Computed values

Crystal	Symmetry	System	Functional	Remark	Threshold defect concentration (lowering the lattice thermal conductivity at 300 K by 10%) [cm⁻³]	Threshold defect concentration (lowering the lattice thermal conductivity at 300 K by 50%) [cm⁻³]
4H-SiC	P63mc	K on C's site, 4H polytype, hexagonal (h) C site, charge +1, 2 unpaired electrons, no free-carrier scattering, averaged over directions	HSE06 (partly with r²SCAN force constants) + T-matrix and Boltzmann transport	the same calculation in r2SCAN missed its lab check on dopants that give free carriers; the defect's scattering is probably a little low; leaves out scattering by the defect's spin or reorientation; from a small supercell, whose images affect the defect strongly	1.8e+18	4.6e+19